Calculated properties

- K4Ag2Te [R-3m, #166]: HSE06 theoretical band gap 1.44 eV
- NbO2I [Pnma, #62]: HSE06 theoretical band gap 1.93 eV
- BiU2O2 [I4/mmm, #139]: r²SCAN theoretical band gap 0.00 eV
- silver bismuthate [Im-3, #204]: r²SCAN theoretical band gap 0.00 eV [observed: AgBiO3 (R-3): optical gap 0.87 eV (diffuse reflectance)]